DFT results

zirconium titanate [No. 26], neutral V_O defect (next to 2 Ti and 1 Zr), 24-atom cell, from the pure elements; DFT (LDA) (remark: doubtful: it includes the strain energy of another functional's geometry); ΔE_f: 5.9 eV
Sb3GaSe4Te2 [No. 8], two-dimensional crystal, 2 layers; PBE+D3(BJ) (remark: doubtful); ionization potential: 4.4 eV
SnGeS4 [P2/m], sheet, 1 layer; DFT (LDA) (remark: doubtful); effective mass of electrons: 0.41 m_e
NbRu2Ti(110) surface [No. 225], 4.4 Å film; DFT-PBEsol (remark: doubtful); density of states within about 0.2 eV of the Fermi energy: 0.876 states/eV per atom